First-principles data

r2SCAN+rVV10 gives monoclinic ordered CoPSe0.5S0.5 [No. 4] a mixing energy relative to CoPSe and CoPS in the P213 structure of 14.81 meV/atom.